Ba3Ta5O15 (P4/mbm, #127) | PBEsol+DMFT at 600 K, paramagnetic | mass renormalisation factor within DMFT 1.08 | DMFT-calculated electronic heat capacity coefficient per f.u. 7.6 mJ/(mol K²) | instantaneous on-site magnetic moment m_inst (DMFT) 1.323 μB | long-time local moment from DMFT 0.08 μB | charge gap of the paramagnetic DMFT solution 0.0 eV
hydrophilite (calcium chloride) | diffusion Monte Carlo on cohesion (with LDA's fixed nodes) | DMC cohesive energy 4.31 eV/atom [measured: cohesive energy 1217.4 kJ/mol, or 4.2058 eV per atom (298.15 K, enthalpy of atomisation at 298 K)]
La5V2O12 (C2, #5) | r²SCAN+U | V/N 15.1 A^3/atom
SbAsS3 (Pnma, #62), (102) facet | r²SCAN+rVV10 | surface energy per unit area 0.26 J/m2
LiYS2 (R-3m, #166), (0001) facet | r²SCAN+rVV10 | valence band maximum below the vacuum level 4.98 eV
HgSbAs (R3m) | rev-vdW-DF2 | V/N 29.6 A^3/atom
Mg4HgS5 (R3m, #160) | HSE06 hybrid DFT | computed band-gap energy 2.28 eV
FeGaAl (Pmmm, #47) | r2SCAN meta-GGA | G-modulus 72 GPa | E-modulus 177 GPa